Simulation summary

| Formula | Space group | Theory | ΔHf [eV atom⁻¹] |
|---|---|---|---|
| Ac2 C1 O5 | Cmcm, No. 63 | DFT-r2SCAN | -3.0 |